DFT results

Task: estimate the r²SCAN+rVV10 result for a Nb-on-Mo substitution (Nb$_{\mathrm{Mo}}$) in Na$_{2}$MoO$_{4}$ in Fddd (1 in every 4 substituted).
Answer: total spin moment per cell 1 μ_B and maximum site-projected spin moment 0.227 μ_B

Task: estimate the r²SCAN+rVV10 result for a Sb-on-S substitution (Sb$_{\mathrm{S}}$) in Ag$_{2}$SO$_{3}$ in P2$_{1}$/c (1 in every 8 substituted).
Answer: total spin moment per cell 0.974 μ_B and maximum site-projected spin moment 0.169 μ_B

Q: What does DFT (r2SCAN) give for a P-on-S substitution (P$_{\mathrm{S}}$) in KAuCdS$_{2}$ in P2/c (1 in every 12 substituted)?
A: The total spin moment per cell is 1 μ_B and the maximum site-projected spin moment is 0.323 μ_B.

Task: estimate the DFT-PBEsol result for a Nd-on-La substitution (Nd$_{\mathrm{La}}$) in pyrochlore La$_{2}$Sn$_{2}$O$_{7}$ (1 in every 8 substituted).
Answer: total spin moment per cell 3 μ_B and maximum site-projected spin moment 2.858 μ_B

Q: What does DFT-PBEsol give for an As-on-Ge substitution (As$_{\mathrm{Ge}}$) in lithium niobate-type ZnGeO$_{3}$ (1 in every 8 substituted) (remark: doubtful)?
A: The total spin moment per cell is 0.481 μ_B and the maximum site-projected spin moment is 0.091 μ_B.

Q: What does DFT (r2SCAN) give for a Pd-on-In substitution (Pd$_{\mathrm{In}}$) in delafossite CuInO$_{2}$ in R-3m (1 in every 7 substituted)?
A: The total spin moment per cell is 1 μ_B and the maximum site-projected spin moment is 0.739 μ_B.

Q: What does DFT-PBEsol give for a neutral Cs-site vacancy (V$_{\mathrm{Cs}}$) (6-fold site) in Cs$_{2}$AgCuO$_{4}$ in Amm2 (32-atom supercell)?
A: The total spin moment per cell is 1 μ_B and the maximum site-projected spin moment is 0.066 μ_B.

Task: estimate the r²SCAN+rVV10 result for a Fe-on-Pt substitution (Fe$_{\mathrm{Pt}}$) (site 2 of 2) in SnPt$_{4}$S$_{10}$ in P-1 (1 in every 8 substituted).
Answer: total spin moment per cell 2 μ_B and maximum site-projected spin moment 2.141 μ_B